DFT results

Calculations on CaCu10Zn2 (100) (Fmmm, orthorhombic) with r2SCAN yield a work function Φ of 4.02 eV.
Calculations on ThNbSi3 (21-30) (P6_3/mmc, hexagonal) with r2SCAN yield a work function Φ of 4.13 eV.
Calculations on Ag6ZnIn2 (301) (P4_2/mnm, tetragonal) with r2SCAN yield a work function Φ of 4.45 eV.
Calculations on Sc5As4S (105) (Immm, orthorhombic) with r2SCAN yield a work function Φ of 3.79 eV.
Calculations on dihafnium silicide (332) (I4/mcm, tetragonal) with r2SCAN+rVV10 yield a work function Φ of 4.16 eV.
Calculations on the (001) surface of ZrS (P4/nmm) with r2SCAN yield a work function Φ of 3.35 eV.
Calculations on YCo2B2 (105) (I4/mmm, tetragonal) (no spin) with r2SCAN yield a work function Φ of 3.30 eV.
Calculations on Ba3Zn2As4 (10-1) (C2/m, monoclinic) with r2SCAN+rVV10 yield a work function Φ of 3.32 eV.
With r2SCAN, we obtain for ScHf3N4 (021) (Cmmm, orthorhombic) a work function Φ of 1.94 eV.
Calculations on Fe3Ni2 (11-20) (R-3m, rhombohedral) with r2SCAN yield a work function Φ of 4.73 eV.
With r2SCAN+rVV10, we obtain for the (10-11) surface of Bi2AsSe (R-3m) a work function Φ of 4.35 eV.
Calculations on the (211) surface of Co (Fm-3m) with r2SCAN yield a work function Φ of 4.61 eV. Experimentally, Co (fcc, Fm-3m) has a work function of 5 eV.